First-principles data

compound	space group	system	theory	electronic permittivity by independent particles with spin-orbit coupling
BiCuSCl2	No. 63	gap: HSE06, wavelength: 1550, thickness: 500	PBE with spin-orbit coupling, by independent particles and with the shift to HSE06's gap	9.01